{"formula": "CdZn5S2Se4", "sg": "P3m1, no. 156", "case": "neutral antisite Cd on the Zn sublattice (site 4 of 5), 36-atom supercell, referenced to the pure elements", "xc": "PBEsol", "formation energy E_f [eV]": 0.4}
{"formula": "Sc8Te", "sg": "P-62m, no. 189", "case": "neutral Sc vacancy (13-fold site), 27-atom host supercell, Te-rich regime", "xc": "PBEsol", "formation energy E_f [eV]": 2.1}
{"formula": "MgSnO2", "sg": "Aem2", "case": "neutral Cu interstitial, 32-atom cell, from the pure elements", "xc": "LDA", "remark": "doubtful: it includes the strain energy of another functional's geometry", "formation energy E_f [eV]": 1.9}
{"formula": "Ga7P2As3Sb2", "sg": "P1, no. 1", "case": "neutral As vacancy (site 3 of 3), 28-atom supercell, referenced to the pure elements", "xc": "HSE06", "remark": "doubtful: it includes the strain energy of another functional's geometry", "formation energy E_f [eV]": 3.5}
{"formula": "W3MoS3Te5", "sg": "P1, no. 1", "case": "neutral H in an interstitial position, 24-atom supercell, referenced to the pure elements", "xc": "LAK", "remark": "doubtful: it includes the strain energy of another functional's geometry", "formation energy E_f [eV]": 1.0}
{"formula": "AgAl7", "sg": "P4/mmm", "case": "neutral Al vacancy (site 1 of 4), 32-atom cell, Al-rich", "xc": "PBEsol", "remark": "doubtful", "formation energy E_f [eV]": 0.8}
{"formula": "MgZn3Se4", "sg": "P-43m, no. 215", "case": "neutral Se vacancy, 32-atom supercell, referenced to the pure elements", "xc": "r2SCAN", "formation energy E_f [eV]": 4.0}
{"formula": "Hf3SiO8", "sg": "P-43m, no. 215", "case": "neutral O vacancy (4-fold site), 48-atom supercell, referenced to the pure elements", "xc": "r2SCAN", "formation energy E_f [eV]": 6.4}
{"formula": "RbAg3Se2", "sg": "P-3m1, no. 164", "case": "neutral Ag self-interstitial, 36-atom supercell, referenced to the pure elements", "xc": "OFR2", "remark": "doubtful: it includes the strain energy of another functional's geometry", "formation energy E_f [eV]": 1.4}
{"formula": "argyrodite Li6PO5Cl", "case": "neutral Li vacancy, 52-atom supercell, referenced to the pure elements", "xc": "r2SCAN+D3(BJ)", "formation energy E_f [eV]": 4.9}
{"formula": "TiMoAl6", "sg": "P4/mmm, no. 123", "case": "neutral antisite Al on the Mo sublattice, 32-atom supercell, referenced to the pure elements", "xc": "PBEsol", "formation energy E_f [eV]": 1.8}
{"formula": "Ge3Si", "sg": "Pm, no. 6", "case": "neutral Si vacancy (site 3 of 4), 64-atom host supercell, Si-rich regime", "xc": "PET-OMAD-S (machine-learned potential)", "formation energy E_f [eV]": 1.9}
{"formula": "CdZn2Te3", "sg": "C2221, no. 20", "case": "neutral Zn vacancy (site 2 of 2), 24-atom supercell, referenced to the pure elements", "xc": "r2SCAN", "formation energy E_f [eV]": 2.7}
{"formula": "Re2SeTe3", "sg": "P-1", "case": "neutral Se interstitial, 36-atom cell, from the pure elements", "xc": "SevenNet-l3i5 (machine-learned potential)", "remark": "doubtful: it includes the strain energy of another functional's geometry", "formation energy E_f [eV]": 1.4}
{"formula": "Sc2NbB6", "sg": "P6/mmm, no. 191", "case": "neutral Sc vacancy, 27-atom supercell, referenced to the pure elements", "xc": "r2SCAN", "formation energy E_f [eV]": 5.2}
{"formula": "Pb2AuI7", "sg": "P-1, no. 2", "case": "neutral I vacancy (site 4 of 4), 30-atom supercell, referenced to the pure elements", "xc": "LDA", "remark": "doubtful: it includes the strain energy of another functional's geometry", "formation energy E_f [eV]": 1.5}
{"formula": "BaMo6Te6", "sg": "P-6, no. 174", "case": "neutral antisite Te on the Mo sublattice (site 1 of 2), 26-atom supercell, referenced to the pure elements", "xc": "r2SCAN+D3(BJ)", "formation energy E_f [eV]": 2.6}
{"formula": "Sn2F3Cl", "sg": "P213, no. 198", "case": "neutral Cl vacancy, 24-atom supercell, referenced to the pure elements", "xc": "r2SCAN", "formation energy E_f [eV]": 3.8}
{"formula": "MoRhP", "sg": "Pnma, no. 62", "case": "neutral Rh vacancy, 24-atom supercell, referenced to the pure elements", "xc": "r2SCAN+SOC", "remark": "doubtful: it includes the strain energy of another functional's geometry", "formation energy E_f [eV]": 1.8}
{"formula": "SrMg11Ni", "sg": "P-1, no. 2", "case": "neutral Mg vacancy (next to 10 Mg), 26-atom supercell, referenced to the pure elements", "xc": "r2SCAN", "formation energy E_f [eV]": 0.8}
{"formula": "Sc4SbTe3", "sg": "I4/mmm, no. 139", "case": "neutral Sc self-interstitial, 32-atom supercell, referenced to the pure elements", "xc": "r2SCAN", "remark": "doubtful: it includes the strain energy of another functional's geometry", "formation energy E_f [eV]": 4.2}
{"formula": "Ba2SrBr6", "sg": "P31m, no. 157", "case": "neutral Sr self-interstitial, 27-atom supercell, referenced to the pure elements", "xc": "LAK", "remark": "doubtful: it includes the strain energy of another functional's geometry", "formation energy E_f [eV]": 2.8}
{"formula": "BaMg2PtAu", "sg": "I4mm, no. 107", "case": "neutral C in an interstitial position, 25-atom supercell, referenced to the pure elements", "xc": "HSE06", "remark": "doubtful: it includes the strain energy of another functional's geometry", "formation energy E_f [eV]": 2.0}
{"formula": "CdZnSeTe", "sg": "P1", "case": "neutral Zn vacancy (site 2 of 4), 32-atom cell, from the pure elements", "xc": "r2SCAN", "formation energy E_f [eV]": 3.1}
{"formula": "Mn2FePdNi8", "sg": "Amm2, no. 38", "case": "neutral Ni vacancy (site 3 of 5), 24-atom supercell, referenced to the pure elements", "xc": "r2SCAN", "formation energy E_f [eV]": 2.1}
{"formula": "Mg2ZrO4", "sg": "C2/m, no. 12", "case": "neutral Mg vacancy, 42-atom supercell, referenced to the pure elements", "xc": "optB88-vdW", "remark": "doubtful: it includes the strain energy of another functional's geometry", "formation energy E_f [eV]": 8.9}
{"formula": "Sn3Ge4", "sg": "P-1, no. 2", "case": "neutral Sn self-interstitial, 28-atom host supercell, Ge-rich regime", "xc": "optPBE-vdW", "remark": "doubtful: it includes the strain energy of another functional's geometry", "formation energy E_f [eV]": 2.6}
{"formula": "Zr4AlN2", "sg": "Cmcm, no. 63", "case": "neutral O in an interstitial position, 28-atom supercell, referenced to the pure elements", "xc": "MS-PBEl", "remark": "doubtful: it includes the strain energy of another functional's geometry", "formation energy E_f [eV]": -3.4}
{"formula": "Y8GeAs3Te3", "sg": "R-3m", "case": "neutral Y vacancy (6-fold site), 30-atom cell, from the pure elements", "xc": "r2SCAN+SOC", "remark": "doubtful: it includes the strain energy of another functional's geometry", "formation energy E_f [eV]": 2.7}
{"formula": "W2MoCo3", "sg": "Pmm2, no. 25", "case": "neutral Mo vacancy, 36-atom supercell, referenced to the pure elements", "xc": "PET-OMat-S (machine-learned potential)", "formation energy E_f [eV]": 2.1}
{"formula": "Ba2RhNi", "sg": "R3m, no. 160", "case": "neutral Ba vacancy (site 1 of 2), 28-atom supercell, referenced to the pure elements", "xc": "LDA", "remark": "doubtful: it includes the strain energy of another functional's geometry", "formation energy E_f [eV]": 3.2}
{"formula": "Ba8AgAs5", "sg": "I-4", "case": "neutral Ba vacancy (site 2 of 2), 28-atom cell, from the pure elements", "xc": "MACE-MPA-0 (machine-learned potential)", "formation energy E_f [eV]": 1.6}